1. amorphous In-Zn mixed oxide with a molar In-to-Zn ratio of 5:1, In atom (bonded to 6 O at 2.15 to 2.39 Å), pristine, quenched model 3: r²SCAN (remark: such values missed their lab check, which had only other elements; a learned potential made the glass) C_Q (e²qQ/h) of ¹¹⁵In 146 MHz, ηQ 0.20
2. amorphous Ga-Zn mixed oxide with a molar Ga-to-Zn ratio of 1:5, O atom (bonded to 1 Ga and 3 Zn; 2.86 Å from the defect) at an O vacancy holding one H (charge +1; as H on metal; the missing O was bonded to 4 Zn; nearest metals Zn at 1.8 Å, Zn at 1.9 Å, Zn at 2.6 Å, Zn at 2.7 Å and Zn at 3.1 Å): HSE06 on r2SCAN geometries (remark: such values missed their lab check; a learned potential made the glass) oxygen-17 quadrupolar coupling C_Q 3.96 MHz
3. α-quartz SiO₂ (P3₂21, no. 154), complex formed by a S dopant on an O site and an Al dopant on a Si site (S_O–Al_Si), charge +2, spin 1/2, about C1 symmetry, nucleus: O with 2 Si at 1.59 to 1.64 Å, 3.9 Å from the atom with the most spin: HSE ¹⁷O isotropic hyperfine coupling constant -3.28 MHz, anisotropic ¹⁷O hyperfine coupling constant b (A∥ = a + 2b) -0.70 MHz, eQV_zz/h at the ¹⁷O nucleus -5.70 MHz, quadrupolar asymmetry parameter ηQ 0.21, net unpaired spin inside the atomic Voronoi polyhedron 0.003 electrons, p contribution to the site's PAW-sphere spin magnetisation 0.003 electrons
4. aluminum nitride (AlN), complex formed by a Zn dopant on an Al site and a Ga dopant on an Al site (Zn_Al–Ga_Al), charge 0, spin 1/2, about Cs symmetry, nucleus: N with 3 Al at 1.90 Å and 1 Zn at 2.21 Å, with the most spin: r2SCAN on HSE06 geometries CQ(¹⁴N) 4.60 MHz, net unpaired spin inside the atomic Voronoi polyhedron 0.521 electrons
5. amorphous In-Ga mixed oxide with a molar In-to-Ga ratio of 2:1, Ga atom (bonded to 5 O; 3.07 Å from the defect) at an O vacancy (charge 0; the missing O was bonded to 2 In and 1 Ga; nearest metals Ga at 1.6 Å, In at 1.9 Å, In at 2.6 Å, Ga at 3.1 Å and In at 3.6 Å): HSE06 on r2SCAN geometries (remark: such values missed their lab check; a learned potential made the glass) ⁷¹Ga quadrupole coupling C_Q (eQV_zz/h) -12.2 MHz
6. H-passivated Si(100)-2×1 surface made up of H–Si–Si–H dimers, band of the rock of CH3 bonded to C (mixed with the bend of CH bonded to two C and Hf; the higher in wavenumber of 2 such; 2 modes per cell) at the reacting site after the step Si-H* + Hf(MeCp)2Me(OMe) → Si-Hf(MeCp)2(OMe)* + CH4, cell area 1.2 nm²: GGA-PBEsol (remark: not checked against measurements; the product may have lower forms; rough, from few k-points) in-plane IR intensity per cell (x + y) 11 km/mol
7. amorphous In-Zn oxide (In:Zn = 2:1), O atom (neighbours Zn at 2.02 Å (which has 4 O), In at 2.10 Å (5 O), In at 2.25 Å (6 O), In at 2.28 Å (6 O); 2.65 Å from the defect) at an O vacancy holding one H (charge +1; as H on metal; the missing O was bonded to 3 In and 1 Zn; nearest metals In at 2.0 Å, Zn at 2.2 Å, In at 2.2 Å, In at 2.7 Å and Zn at 3.3 Å): LAK ΔSCF on r2SCAN geometries (remark: not checked against measurements; a learned potential made the glass; without the cell's charged background, about 0.2 eV higher per unit of positive charge) ΔEB(O 1s) with respect to the pristine-film O average 0.41 eV
8. reaction CuI* + Al* → AlI* + Cu* on Al-terminated θ-CuAl2(001) precovered with 15.7 Al per nm², surface cell area 1.46 nm²: r2SCAN+rVV10//rev-vdW-DF2 (remark: the same calculation in rev-vdW-DF2 missed its lab check on clean surfaces' barriers; the surface itself rearranges; an adsorbed state may be short-lived; the barrier may be too low, as DFT didn't follow the whole path; DFT didn't follow the whole path) Ea,rev (from separately adsorbed products) 0.59 eV
9. ordered Hf₀.₅Zr₀.₅O₂ (Pc, no. 7), complex formed by a Ti dopant on a Hf site and a N dopant on an O site (Ti_Hf–N_O), polar orthorhombic phase, Hf and Zr in alternate (001) planes, charge 0, spin 1/2, on the O site with 2 Hf and 1 Zr at a mean 2.11 Å, about C1 symmetry, nucleus: N with 1 Ti at 1.94 Å, 1 Hf at 2.26 Å and 1 Zr at 2.29 Å, part of the defect and with the most spin: HSE (remark: this charge is never the stable one) nitrogen-14 hyperfine interaction tensor eigenvalue closest to zero -15.6 MHz, intermediate-magnitude principal value of the ¹⁴N hyperfine tensor -15.9 MHz, ¹⁴N hyperfine A-tensor eigenvalue with the largest absolute value 94.4 MHz, core contribution to A_iso(¹⁴N) -38.8 MHz
10. hydroxylated monoclinic HfO2(-111), with 2.3 terminal OH and 2.3 bridging OH per nm², band of the O-H stretch of OH bonded to Hf (one mode per cell) at the reacting site before the step O-H* + AlMe3 → O-AlMe2* + CH4, 1.3 nm² cell: r2SCAN+rVV10 (remark: not checked against measurements) out-of-plane IR intensity per cell 13 km/mol
11. gallium arsenide (GaAs), Rh dopant on a Ga site (Rh_Ga), charge +2, atom: As with 1 Rh at 2.37 Å and 3 Ga at 2.52 Å, 2.4 Å from the defect: r²SCAN ground-state Bader charge of As -0.38 e, As Bader charge variation ΔQ with respect to the perfect lattice 0.29 e
12. substitutional Y on the Ni site in amorphous Ni₅₅W₄₅, site average: PBEsol on r2SCAN geometries (remark: not checked against measurements; a learned potential made the glass; some hops differ from the host atom's; only 1 site gave a value; sites were chosen for an easy hop of the host's atom) dopant–vacancy pair binding energy, adjacent Ni vacancy, positive if attractive -0.28 eV
13. short-circuited TiN(111)/ZrO₂(001)/TiN(111) capacitor with a polar Pca2_1 film and Ti-terminated electrodes, 8 cation planes thick, rock-salt TiN strained to fit the film, abrupt single-domain model, polarization counted from cubic fluorite, with 1/2 O removed and 1/2 N added for each outermost cation at its top interface, polarized away from the top interface, at the interface that the polarization points away from: r2SCAN+rVV10 (remark: not checked against measurements) maximum O–cation rumpling at the film's termination (positive for O outward) 1.65 Å
14. bare β-Si₃N₄ (10-10) surface, Cl atom (bonded to Si of the surface; one of 2 alike) of reacted SiCl4 (split into Cl2Si (on N) and 2 × Cl (on Si)), adsorption density 0.76 nm⁻²: HSE06 ΔSCF on r2SCAN+rVV10 geometries (remark: its lab check passed, but had no case like this; other products may be lower) EB(Cl 2p3/2) (adsorbate-free surface E_vac = 0, calibrated to one experimental line) 205.26 eV
15. amorphous Ga-Zn mixed oxide with a molar Ga-to-Zn ratio of 1:1, O atom (bonded to 3 Ga and 1 Zn; 3.78 Å from the defect) at interstitial H (charge -1; as a hydroxyl; nearest metals Zn at 2.2 Å, Zn at 2.3 Å, Ga at 2.4 Å, Ga at 2.5 Å and Zn at 2.6 Å): LAK on r2SCAN geometries (remark: such values missed their lab check; a learned potential made the glass; metals trap two of the electrons; includes a lasting rearrangement of the glass; the sign means little, as η is near 1) oxygen-17 quadrupolar coupling C_Q -2.57 MHz
16. gas-phase reaction of Ir(hfac)(CO) with CH₃OH to give IrH(CH₃O)(hfac)(CO), hfac: hexafluoroacetylacetonate: ωB97M-V//ωB97X-D3(BJ) (remark: this method missed its lab check on transition metals' reaction enthalpies) 298 K reaction enthalpy -124.2 kJ/mol, ΔGr at 1 bar and 100 °C -60.8 kJ/mol, ΔGr at 1 bar and 200 °C -43.3 kJ/mol, ΔGr at 1 bar and 300 °C -26.1 kJ/mol, ΔGr at 1 bar and 400 °C -8.9 kJ/mol
17. F_i at the B20-CoSi(001)/Ti(0001) commensurate interface, A = 1.15 nm² per solute, coincidence lattice of 6:15 surface meshes, azimuthal rotation 0°, Ti strained by 3.4% and -0.5%: RPBE (remark: the same calculation in r2SCAN missed its lab check; an idealized interface, with no sites tried inside the Ti; the partner has distorted; a lower, rearranged form isn't counted; the interface was relaxed in a higher electronic state; the conductor would break within itself first) Rice-Wang strengthening energy per solute atom (positive = strengthening, negative = embrittling), solute remaining on the Ti surface -2.07 eV
18. layered hexagonal (held flat) AlN with Zn on 25% of the cation sites and Ge on 25% of the cation sites, stress-free, one quasi-random Al24Zn12Ge12N48 cell: HSE06 on r2SCAN+rVV10 geometries (remark: not checked against measurements) ΔEv relative to wurtzite (anion alignment) 0.47 eV, conduction-band offset relative to the wurtzite phase, aligned at the anions -0.33 eV
19. amorphous SiO₂ with an amorphous Al₂O₃ overlayer, O atom (bonded to 3 Al at 1.78 to 1.94 Å; 3.5 Å from the defect's centre; 3.7 Å into the amorphous Al2O3 from the other interface) at an O vacancy (charge 0; 4.4 Å into the amorphous Al2O3 from the interface) in a stack: PBEsol ΔSCF on HSE06 geometries (remark: atoms' shifts narrowly missed their lab check; one small model of the interface; includes a wider rearrangement of the stack; atoms move off their sites) change in the same atom's O 1s binding energy on introducing the defect 0.14 eV, O 1s binding-energy shift excluding final-state screening, vs. the same atom with no defect 0.08 eV, final-state (screening) contribution to the O 1s binding energy shift relative to the same atom in the defect-free structure 0.06 eV
20. amorphous Ga-Zn mixed oxide with a molar Ga-to-Zn ratio of 2:1, O atom (bonded to 1 Ga and 2 Zn; 2.82 Å from the defect) (the lower in shift of 2 such) at an O vacancy holding two H (charge 0; as two H on metals; the missing O was bonded to 2 Ga and 1 Zn; nearest metals Ga at 2.0 Å, Zn at 2.0 Å, Ga at 2.3 Å, Ga at 3.2 Å and Ga at 3.2 Å): r²SCAN (remark: not checked against measurements; a learned potential made the glass; with the core hole its sign may differ) initial-state chemical shift of the O 1s binding energy from its mean in the defect-free film -0.34 eV, defect-induced initial-state shift in the O 1s binding energy of the same atom 0.46 eV
21. parallel heterobilayer of MgCl₂ on SnS₂ with AbC AbC stacking, stacking notation starts at the bottom, capitals mark anions, common in-plane lattice imposed on the layers: optB86b-vdW (remark: not checked against measurements) calculated band gap 1.51 eV
22. NH₃* + I* → NH₂* + HI* step on Ni/Si-terminated NiSi(010) in the b < a < c axis setting: RPBE//rev-vdW-DF2 ETS − EIS, with the reactants adsorbed separately as the initial state 1.47 eV
23. reactant complex of the gas-phase ligand exchange Ir(hfac)(CO)2 + BH3 → IrH(CO)2 + BH2OC(CF3)(CHC(CF3)(O)), singlet; hfac: hexafluoroacetylacetonate: ωB97M-V//ωB97X-D3(BJ) (remark: not checked against measurements) enthalpy relative to the separated reactants at 298 K -46.5 kJ/mol
24. IrF₆ + CH₃C(O)OH → Ir(CH₃C(O)O)F₅ + HF (protonolysis, gas phase): ωB97X-D3(BJ) r_Ir–O (new bond in product 1) 2.02 Å, Ir-O Mayer BO (bond formed, product 1) 0.60, charge on Ir in the first product from Hirshfeld population analysis 0.70 e, r_H–F (new bond in product 2) 0.93 Å, H-F Mayer BO (bond formed, product 2) 0.97
25. gaseous ZrCl(OH)3, name: chlorotrihydroxozirconium: binary-encounter-Bethe (BEB) theory on G0W0 levels//ωB97X-D3(BJ) (remark: not checked against measurements) total electron-impact ionization cross section Q_ion(12 eV) 0.196 Å², total electron-impact ionization cross section Q_ion(15 eV) 1.97 Å², total electron-impact ionization cross section Q_ion(20 eV) 5.01 Å², total electron-impact ionization cross section Q_ion(30 eV) 9.19 Å², total electron-impact ionization cross section Q_ion(50 eV) 12.9 Å², total electron-impact ionization cross section Q_ion(70 eV) 14.0 Å²
26. In-Ga-Zn oxide (amorphous, 2:1:3 metal atomic ratio), H atom (neighbours In at 1.79 Å (which has 4 O), In at 2.31 Å (5 O); nearest O at 2.43 and 2.63 Å) at an O vacancy holding one H (charge +1; as H on metal; the missing O was bonded to 3 In and 1 Zn; nearest metals In at 2.0 Å, Zn at 2.3 Å, In at 2.4 Å, In at 2.5 Å and Zn at 2.8 Å): r²SCAN (remark: such values missed their lab check, which had only other elements; a learned potential made the glass) nuclear quadrupole coupling constant C_Q of ²H 0.047 MHz, ηQ 0.21
27. the gas-phase insertion InF3 + GeH2 → In(GeH2F)F2: PW6B95-D3(BJ)//ωB97X-D3(BJ) 298 K reaction enthalpy -243.1 kJ/mol
28. B1-phase AlN with In occupying 12.5% and Y occupying 12.5% of cation sites, fully relaxed, single Al₃₆In₆Y₆N₄₈ SQS: r2SCAN+rVV10 (remark: the same calculation in HSE06 missed its lab check) calculated band gap (counting any defect levels) 3.19 eV
29. pristine Al(111), surface Al atom (bonded to 7 Al, and to O of the adsorbate; 0.2 Å above the adsorbate-free surface's top heavy atom) beside intact adsorbed HCOOH, adsorption density 0.91 nm⁻²: r2SCAN+rVV10 d_min(Al–Al) 2.73 Å, d_max(Al–Al) 2.96 Å, distance from surface Al to the bonded O atom of the adsorbate 1.80 Å
30. gallium nitride (GaN), interstitial Zn atom (Znᵢ), defect charge q = 0, n_def = 1 × 10^20 cm^-3, orientation-averaged: PBEsol (partly with r2SCAN force constants) + T-matrix and Boltzmann transport (remark: the same calculation in r2SCAN missed its lab check) lattice thermal conductivity κL at room temperature with the defect modeled as a massless force-constant perturbation 109 W/(m K)
31. clean α-Al₂O₃(1-102) surface, C atom (in C3H9Si; bonded to 3 H and Si; one of 3 alike) of reacted SiMe3Cl (split into C3H9Si (on O) and Cl (on Al)), adsorption density 0.82 nm⁻²: HSE06 ΔSCF on r2SCAN+rVV10 geometries (remark: its lab check passed, but had no case like this; other products may be lower) EB(C 1s) (adsorbate-free surface E_vac = 0, calibrated to one experimental line) 289.55 eV
32. the gas-phase dissociative ionization e⁻ + Y(NMe2)2(OH) → Y(NMe2)2⁺ + OH + 2 e⁻: r2SCAN-D4//ωB97X-D3(BJ) (remark: not checked against measurements) 0 K thermochemical limit for the reaction 10.33 eV